Calculated properties

Within MACE-MPA-0 (machine-learned potential), ZrTiMoN3 [P3m1] is found to have an elastic constant C44 of 128.0 GPa. Zr2FePd3 [R-3m, #166] was studied in DFT (PBEsol), where its mean density of states in a window of roughly ±0.2 eV centred on E_F equals 1.078 states/eV per atom, its spin polarization near the Fermi level equals -35.05 % and its largest local magnetic moment (spin contribution) equals 2.590 μ_B. Pb2SbVO6 [Amm2] (+2.25% biaxial strain in the (100) plane, other dimensions held) was studied in DFT (PBE), where its strain energy per atom equals 3.193 meV atom⁻¹ and its avg. in-plane stress (+ = tension) equals 1.155 GPa. Within DFT (PBE), LiAg3O2 [Ibam, #72] is found to have an average electron effective mass of 1.39 mₑ.